Simulation summary

Formula, Case, Method, Remark, Result
thermal ALD of Ni on Ni(111) using Ni(CH2CHCH2)2 and N2O, "doses: 10 Pa for 2 s then 100 Pa for 10 s, with 5 s purges", a mean-field microkinetic model on r2SCAN+rVV10//rev-vdW-DF2 (worse than guessing on published processes), "this model missed its lab check; the model has no sink for the precursor's carbon, so any that stays limits growth; self-limited growth", net Ni growth per cycle at 300 °C 2.6 atoms/nm²
"thermal ALD of NiSi on Ni/Si-terminated NiSi(010) (axes b < a < c) from NiCp2, then SiH2Cl2", "doses: 10 Pa for 2 s then 100 Pa for 10 s, with 5 s purges", a mean-field microkinetic model on optB88-vdW//rev-vdW-DF2 (worse than guessing on published processes), "this model missed its lab check; growth from the precursor alone may be false; the model has no sink for the precursor's carbon, so any that stays limits growth; some by-products' volatility is assumed; self-limited growth, off the film's composition, with solid SiC favoured", net Ni growth per cycle at 400 °C 2.2 atoms/nm²; net Si growth per cycle at 400 °C 4.5 atoms/nm²